First-principles data

InGaZnO4 (amorphous), Ga atom (bonded to 4 O at 1.80 to 1.88 Å) (the highest in coupling of 3 such), melt-quench model no. 3, without defects / HSE06 on r2SCAN geometries (remark: such values missed their lab check; a learned potential made the glass) / ⁷¹Ga quadrupolar coupling constant C_Q 21.7 MHz
clean W(110) surface, tetrakis(dimethylamido)hafnium adsorbed on a full inhibitor layer of C6H6 (bound by C6H6 → C6H5* + ½ H2; 2.7 per nm²), 10 Pa gas pressure, 1.48 nm² cell / transition-state theory on r2SCAN+rVV10 (remark: not checked against measurements; with estimated vibrations) / log10 θ_mol,eq (fractional, non-reactive) at 250 °C -6.9
As vacancy near where Al2O3 meets the cation-terminated (001) face of In0.5Ga0.5As, interface 2: lower cation-terminated In0.5Ga0.5As(001) against Al2O3, depth in In0.5Ga0.5As: 7.9 Å, nearest neighbors of site: 2 Ga + 2 In / TASK (remark: one site in one model; one charge is only metastable; includes a wider rearrangement of the stack; the same calculation in HSE06 missed its lab check) / -1/-2 trap level above the In0.5Ga0.5As valence band edge 1.03 eV
bare monoclinic HfO2(001), ordered monolayer of the amine C10H6F17N (R-NH2 → RNH2*, R = 1H,1H,2H,2H-perfluorodecyl), 1.9 molecules per nm², 1 per cell / rev-vdW-DF2 (remark: this kind of calculation missed its lab check) / monolayer thickness d between the uppermost atoms of the uncoated substrate and of the molecules, neglecting H 8.2 Å
alpha-quartz silica, substitutional germanium impurity at the silicon site adjacent to a substitutional germanium impurity at the silicon site, charge -1, spin 1/2, about C1 symmetry, nucleus: Ge with 4 O at 1.72 to 1.75 Å, part of the defect, 2.87 Å from the atom with the most spin / PBEsol on HSE06 geometries (remark: this charge is never the stable one; the isotropic part lacks core polarization) / isotropic ⁷³Ge hyperfine constant -11.4 MHz / ⁷³Ge axial hyperfine parameter b (defined by A∥ = a + 2b) 0.23 MHz
reaction Ir(EtCp)(cod)* → Ir(cyclo[C(CHCH3)CHCHCHCH])(cod)* + H* on Ir(111) precovered with 5.0 O per nm², 1.61 nm² cell, cod: 1,5-cyclooctadiene / rev-vdW-DF2 (remark: this method missed its lab check on clean surfaces' barriers; any barrier to entering the layer is left out) / energy of the activated complex relative to the reactant in the gas phase -0.57 eV
Co native oxide surface model: wurtzite CoO(0001), 5.7 OH/nm², all bridging, reaction MoCl5 → MoCl4* + Cl* at a full inhibitor layer of aniline (bound by aniline + OH* → C6H6N* + H2O; 3.6 per nm²), surface cell area 1.40 nm² / optB88-vdW//r2SCAN+rVV10 (remark: not checked against measurements; its electronic state is in doubt; the top may be a constrained point on the way into the layer; this method nearly closes the oxide's gap) / E_TS relative to the separated reactants -1.24 eV / ΔE‡ shift of the TS level by the inhibitor (inhibited − uninhibited, best site on each) 2.72 eV
bare Mo(110), C atom (bonded to 3 H and C; one of 2 alike) of intact adsorbed iPrOH, coverage 0.89 per nm² / r2SCAN on r2SCAN+rVV10 geometries / atoms-in-molecules (AIM) charge on C in the ground state 0.07 e
the aqueous reaction H2O2 + SiF(OH)(SiH3)2 → H2O + SiF(OH)(SiH3)(OSiH3), undissociated molecules at 1 mol/L in pure water, no explicit solvent / PBE0-D3(BJ)/SMD//B3LYP-D4 (remark: checked against only a few measurements) / free-energy change ΔG from reactants to products at 25 °C -520.7 kJ/mol
amorphous Al2O3 surface with an OH density of 7.2 nm⁻², reaction O-H* + Mo(PhEt)2 → O-Mo(PhEt)(PhEt·H)* (Mo(PhEt)2 = bis(ethylbenzene)molybdenum) at a full inhibitor layer of bis(dimethylamino)dimethylsilane (bound by SiMe2(NMe2)2 + H* → SiC4H12N* + C2H7N; 1.8 per nm²), less one molecule per cell,, surface cell area 1.11 nm² / HSE06-D3(BJ)//r2SCAN+rVV10 (remark: not checked against measurements; an unconfirmed saddle; crowded by its periodic images; one patch of a glass that a learned potential made; the slab has a lower form) / transition-state energy relative to the adsorbed state 1.93 eV
gas-phase reaction GaH2(hmds) → GaH + SiMe3(NHSiMe3), hmds: bis(trimethylsilyl)amido / CCSD(T)//PBE0-D3(BJ) (remark: not checked against measurements) / 298 K reaction enthalpy 114.5 kJ/mol
bare Ru(0001), C atom (in C2H5S; bonded to 3 H and C) of the adsorbed product of the step EtSH → SEt* + H* (EtSH dissociates at a bond to H), coverage 0.99 per nm² / r2SCAN ΔSCF on r2SCAN+rVV10 geometries (remark: not checked against measurements; the product may have lower forms) / core-level C 1s binding-energy shift (relative to C bonded to 3 H and C in gaseous EtSH, after adding the adsorbate-free surface's work function) -0.86 eV / initial-state part of the C 1s shift (relative to C bonded to 3 H and C in gaseous EtSH, after adding the adsorbate-free surface's work function) 1.10 eV / final-state (screening) part of the C 1s shift (relative to C bonded to 3 H and C in gaseous EtSH, after adding the adsorbate-free surface's work function) -1.96 eV
gas-phase ion-pair production with cation rearrangement (e⁻ + W(O)H2 → WH2⁺ + O⁻ + e⁻) / CCSD(T)//ωB97X-D3(BJ) (remark: not checked against measurements; some of this molecule's thresholds have a large triples correction) / thermochemical threshold E_th(0 K) 14.47 eV
a single H adatom on monolayer WSe2 / r2SCAN+rVV10 (remark: this method missed its lab check on barriers) / adatom migration barrier for hopping in the most favourable direction 1.367 eV
amorphous In-Ga-Zn oxide (In:Ga:Zn = 1:2:1), O atom (bonded to 1 In, 2 Ga and 1 Zn; 3.87 Å from the defect) at an O vacancy holding one H (charge -1; as H on metal; the missing O was bonded to 3 Ga; nearest metals Ga at 1.4 Å, Zn at 2.0 Å, Ga at 2.3 Å, Zn at 3.0 Å and Ga at 3.2 Å) / r2SCAN meta-GGA (remark: such values missed their lab check; a learned potential made the glass; metals trap two of the electrons, and in HSE06 such forms are almost never as stable as charge +1) / nuclear quadrupole coupling constant C_Q of ¹⁷O 2.61 MHz / EFG asymmetry parameter η 0.87
rhombohedral molybdenum disulfide, substitutional aluminum impurity at the molybdenum site / HSE06 hybrid DFT / nearest-neighbour distance d_NN of Al (neighbour: S), charge -3 2.37 Å / displacement of Al from the lattice site in charge state -3 0.00 Å
gas-phase ion-pair formation e⁻ + iPr-fmd → (CH3)2CHNCH⁻ + NiPr⁺ (rearranged) + e⁻, parent molecule: the neutral radical of the N,N'-diisopropylformamidinato ligand / r2SCAN-D4//ωB97X-D3(BJ) (remark: not checked against measurements) / thermochemical threshold E_th(0 K) 9.41 eV
Ga-doped polar orthorhombic Hf0.5Zr0.5O2 (Pca2₁) with Ga on 6.25% of cation sites and charge-compensating vacancies on 1.56% of O sites, (001) epitaxial film, biaxial strain of -2%, alloy modelled by one Hf15Zr15Ga2O63 SQS, spatially uniform switching via a tetragonal structure / r2SCAN+rVV10 / average relative displacement of anions and cations on polarization reversal 0.528 Å / Z* of an anion averaged over its travel -2.04 e
3C-SiC [F-43m], Re on C's site / r2SCAN meta-GGA / Bader charge of the Re atom in charge state +3 -0.82 e / Bader charge of the Re atom in charge state +2 -1.06 e / Bader charge of the Re atom in charge state +1 -1.27 e / Bader charge of the Re atom in charge state 0 -1.57 e
Ti(CH3NCH2)(N(CH3)2)Cl2 adsorbed on Si/Ti-terminated C54-TiSi2(131) (axes a < b < c) / optB88-vdW//rev-vdW-DF2 (remark: the same calculation in rev-vdW-DF2 missed its lab check) / formation energy (reference states: Ti(s), CH4(g), NH3(g), HCl(g), H2(g)) -3.45 eV
gaseous NbF5(CO)⁺, doublet, rearranged, cation of: carbonylpentafluoroniobium / ωB97X-D3(BJ) / E_ZPE 0.508 eV / lowest harmonic vibrational frequency 22 cm⁻¹ / harmonic wavenumber of the highest-frequency mode 2082 cm⁻¹
L12 NbZn3 / DFT (PBEsol) / unit-cell parameter a 3.878 Å; vs experimental value: a = 3.934 Å (cubic, ordered Cu3Au-type arrangement, X-ray powder diffraction)
CH3Cl_ads → CH3_ads + Cl_ads on aluminum-terminated Al3Ti(110) / rev-vdW-DF2 (remark: not checked against measurements) / reaction energy with each species adsorbed separately -1.43 eV
an O vacancy near the interface of amorphous Al2O3 on amorphous InGa3Zn2O8, 0.4 Å into the amorphous Al2O3 from interface 2 / HSE06 hybrid DFT (remark: one site in one model; shallow levels aren't counted; includes a wider rearrangement of the stack; a lower structure may be missing) / most stable charge state over the full E_F range of the a-InGa3Zn2O8 bandgap 2 e
(Sr, F) co-doped anatase TiO2 (1 Sr_Ti + 2 F_O in 8 f.u.), space group P-42m, lowest-energy configuration sampled, fully relaxed at zero pressure, a ≤ b in the parent anatase frame / DFT-LDA (remark: not checked against measurements) / unit cell parameter a 3.756 Å / unit cell parameter b 3.756 Å / c-axis lattice constant 10.411 Å / V/Z 36.72 Å3
conversion of H2O2 and Si(OH)(SiH3)2(OSiH3) to H2O and Si(OH)(SiH3)(OSiH3)2 in an aqueous medium, 1 mol dm⁻³ in pure water, undissociated forms, no explicit solvent / DLPNO-CCSD(T)/CBS//B3LYP-D4 plus ωB97M-V/SMD solvation (remark: checked against only a few measurements) / free-energy change ΔG from reactants to products at 25 °C -555.8 kJ/mol
gas-phase dissociative electron attachment e⁻ + Mo(EtCp)(CO) → Mo(CO) + EtCp⁻ / B2GP-PLYP-D3(BJ)//ωB97X-D3(BJ) (remark: not checked against measurements; spin-contaminated) / thermochemical threshold E_th(0 K) 2.88 eV
Cl/Si(100) at a coverage of 5.1 nm⁻² (substrate initially bare with p(2×2) buckled dimers), recoil ejection of SiCl from the surface, individual trajectory after a 9.406 eV surface-normal kick toward the vacuum on SiCl as a whole, linked to the slab by 3 Si–Si bonds, its Si located 1.94 Å below the uppermost atom, 1.18 nm² cell at 0 K / r2SCAN molecular dynamics / force pulling the SiCl fragment back toward the surface at 117.52 fs 0.61 eV/Å / force pulling the SiCl fragment back toward the surface at 151.04 fs 0.21 eV/Å
N in place of O in the a-ZrO2 stack between TiN(001) electrodes, with an added 5.2 O/nm², d = 2.0 Å from the electrode's outermost plane, interface 1, 1 Ti + 2 Zr coordination, 8.6×10¹³ cm^-2 / LAK (remark: one site in one model; only its sign was checked against measurements) / shift in electron barrier height (positive if the EWF increases) 0.12 eV
1,3-dimethylimidazol-2-ylidene adsorbed on Co(0001), with a full layer of H in fcc hollows, intact molecule, surface coverage 1.19 nm^-2 / r2SCAN+rVV10 (remark: at best metastable, as a reacted form is lower in r2SCAN+rVV10; a bond of the surface opens) / net atoms-in-molecules (Bader) charge on the adsorbate 0.17 e / adsorbate-induced work-function shift, Δφ -1.95 eV / magnitude of the net Hirshfeld spin moment on the adsorbate 0.01 μB
wurtzite ZnO [P63mc], Si on Zn's site next to a vacancy of Zn, charge 0, atom: O with 1 Si at 1.67 Å and 3 Zn at 2.10 to 2.19 Å, 1.7 Å from the defect / r2SCAN meta-GGA / QTAIM atomic charge of O in the ground state -1.49 e / change in O Bader charge relative to the perfect crystal -0.22 e
free pair of neutral molybdenum and cesium atoms, lowest electronic state found, relative to the separated-atom limit / scalar-relativistic MP2 (remark: not checked against measurements; less sure, as one determinant describes the pair poorly) / pair potential V(r) at r = 2 Å 5.230 eV / pair potential V(r) at r = 2.4 Å 1.354 eV / pair potential V(r) at r = 2.6 Å 0.635 eV / pair potential V(r) at r = 2.8 Å 0.169 eV / pair potential V(r) at r = 3 Å -0.133 eV